crystal; system; theory; remark; result
the reaction CNC(CH3)(O)NC* → CNC(CH3)NC* + O* on Ni(111); -; optB88-vdW//rev-vdW-DF2; not checked against measurements; ΔE_rxn (species adsorbed separately) -1.38 eV
adsorbate-free α-Al2O3(0001); etch step HCl(g) → Cl (on 1 Al) + H (on 1 O) (HCl splitting its H-Cl bond, starting over Al and O), 1.37 nm² supercell; RPBE//r²SCAN+rVV10; not checked against measurements; reaction energy referenced to the separated reactants -1.81 eV
amorphous SiO2 with 4.1 OH/nm²; reaction O-H* + Mo(NtBu)2(NMe2)2 → O-Mo(NtBu)2(NMe2)* + HNMe2 (Mo(NtBu)2(NMe2)2 = bis(tert-butylimido)bis(dimethylamido)molybdenum), surface cell area 1.45 nm²; r²SCAN+rVV10; "not checked against measurements; one patch of a glass that a learned potential made; the slab has a lower form"; "ΔEr for forming the adsorbed products from the non-interacting reactants -2.24 eV; reaction energy from the separated reactants to the separated products -1.48 eV; product desorption energy 0.76 eV"
CH3N(C)CHCH(a) → CH3N(C)CHC(a) + H(a) on CoAl(110)-Al/Co; -; r²SCAN+rVV10//rev-vdW-DF2; "not checked against measurements; the energy of spin polarization is rev-vdW-DF2's; the program warned about an electronic state; the slab's lower magnetic state isn't used"; ΔE_rxn (species adsorbed separately) -0.38 eV
dissociation of adsorbed NH2NH into adsorbed NHNH and H on O-precovered Ru(0001) (11.8 O atoms per nm²); supercell area of 1.02 nm²; RPBE//rev-vdW-DF2; not checked against measurements; ΔE_rxn (species adsorbed separately) 1.02 eV
Si(100)-(2×1), with one H on each dimer atom; "etch step (*Ge)2(*SiH)SiH + F2(g) → (*Ge)2SiHF + *SiHF (F2 breaking the Si-Si dimer bond; Ge in place of two of the site's Si neighbours), 1.18 nm² cell"; r²SCAN+rVV10; not checked against measurements; "reaction energy referenced to the separated reactants -7.90 eV; product energy relative to the isolated reactants, at the most favourable site found -7.97 eV"
the reaction MoCp(CO)2* → Mo(CO)2* + (Cp)* on Mo(110); -; optB88-vdW//rev-vdW-DF2; this method puts whole depositions too far uphill; ΔE_rxn (species adsorbed separately) 0.70 eV
dissociation step *CH3CC → *CH3C + *C on the (111) facet of Rh; -; rev-vdW-DF2; not checked against measurements; ΔE_rxn (species adsorbed separately) -0.58 eV
reaction Mo(cyclo[CCHCHCHCHCH])(C6H6)* → Mo(C6H6)* + cyclo[CCHCHCHCHCH]* on Si-terminated hexagonal MoSi2(10-11); -; optB88-vdW//rev-vdW-DF2; this method puts whole depositions too far uphill; ΔE_rxn (species adsorbed separately) -0.76 eV
a-MgAl2O4; reaction Mg-O + H2O → Mg-OH + H-O of one molecule with one Mg-O bond, at one 2.14 Å bond picked for a low product, with the attacked Mg bonded to 5 O, and the leaving O to 2 Al and 2 Mg at angles of 106°, 116° and 130° to the bond; r²SCAN on r²SCAN+rVV10 geometries; "the same calculation in r2SCAN+rVV10 missed its lab check on reaction energies; a learned potential made the glass; other bonds change too; the search is unsure in glasses with a metal; includes a lasting rearrangement of the glass"; ΔEr with respect to the isolated gas molecule and the empty glass host (exothermic if < 0) -0.73 eV
cleavage of hydrogen from surface-bound CH3N(CH3)CH2CHN(CH3)CH3, with CH3N(CH3)CH2CHN(CH2)CH3 and H both staying adsorbed, on NiSi2(111) terminated by silicon; -; RPBE//rev-vdW-DF2; not checked against measurements; ΔE_rxn (species adsorbed separately) 0.14 eV
TiCl4* + H* reaction yielding TiCl3* + HCl* on the Si-terminated (021) face of TiSi2 in the C49 structure (axis convention a < c < b); -; RPBE//rev-vdW-DF2; "this method puts whole depositions too far uphill; the surface itself rearranges"; ΔE_rxn (species adsorbed separately) 0.97 eV